formula, system, theory, remark, average ICOHP of the F-Ru bonds for added F coordinated to 2 Ru [eV], "avg. F-Ru bond order from ICOBI, added F on 2 Ru"
"F adsorbed on clean Ru(10-10), coverage 8.7 nm⁻²", in-plane supercell area: 0.92 nm2, r²SCAN+rVV10, from a provisional projection; its electronic state is in doubt; r2SCAN+rVV10's magnetism here may be an artefact, -2.40, 0.27